Q: What does rigid-ion Morse (force field) give for SnSiO4 (I-4m2) (remark: without LO-TO splitting)?
A: The highest phonon wavenumber at q = 0 (without LO–TO splitting) is 874 cm^-1.

Q: What does PW91 give for AlB2-type HfB2 (P6/mmm) (+0.8% equibiaxial strain in (0001)) (remark: without LO-TO splitting)?
A: The highest phonon wavenumber at q = 0 (without LO–TO splitting) is 765 cm^-1.